DFT results

vdW-DF-cx predicts that SrSi$_2$ (No. 164) has an average DOS within approximately ±0.2 eV of the Fermi level of 0.226 states/eV per atom and an average Fermi velocity of 6.301 10⁵ m/s.
r2SCAN+D3(BJ) predicts that a 2D sheet of 3R-WS$_2$ (2 monolayers) has an average nearest-neighbor distance of 2.405 Å, a thickness between the outermost atoms of 9.347 Å and a mean interlayer spacing ⟨d⟩ of 6.225 Å.
DFT-PBEsol predicts that a (110) slab of Ga$_2$Cu (roughly 10 Å in thickness, outermost Ga sites occupied by Co) has a net magnetization of 0.43 μB/atom.
DFT-PBEsol gives AgCuAl (P3m1) (remark: doubtful: the k-mesh, or the interpolation on it, may be too coarse) an average DOS within approximately ±0.4 eV of the Fermi level of 0.298 states/eV per atom.